DFT results

| Compound | System | Method | Remark | Energy of the activated complex relative to the reactant in the gas phase [eV] |
|---|---|---|---|---|
| the reaction SiBr(CH3)3* → SiBr(CH3)2* + CH3* on Mo(110) | - | RPBE//rev-vdW-DF2 | the path may rise further; only an estimate, as no saddle converged; further bonds break past the saddle; the top lies below the separated reactants or products | 0.79 |
| reaction Ru(EtCp)(dmpd)* → Ru(dmpd)* + (EtCp)* on Ru(0001) precovered with 0.6 dmpd per nm² | 1.59 nm² cell, dmpd: 2,4-dimethylpentadienyl | RPBE//rev-vdW-DF2 | any barrier to entering the layer is left out; DFT didn't follow the whole path; the saddle is mainly another motion than the bond's breaking | 2.38 |